Calculated properties

At the DFT-PBEsol level, Ga substituting for In in Ca5Cu2In [Fmmm] (1 in 4) shows a lattice constant a of 10.98 Å, a lattice constant b of 11.00 Å, a lattice constant c of 14.49 Å, a mean distance from the doped site to its 10 nearest neighbours of 3.321 Å and a change in volume per atom of -1.073 %.
At the DFT-HSE06 level, SnGe$_{3}$STe$_{3}$ [Pm] shows a computed widest gap near the Fermi level of 0.332 eV and a computed gap between filled and empty levels of 0.332 eV.
According to SCAN+rVV10, Ti$_{3}$TaC$_{2}$N$_{2}$ [R-3m] has a computed band gap of 0.0 eV.
At the rev-vdW-DF2 level, a Pb-for-Sb substitution in Zr$_{5}$RuSb$_{3}$ [P6$_{3}$/mcm] (1 out of 12) shows a density of states within about 0.4 eV of the Fermi level of 0.707 states/eV per atom.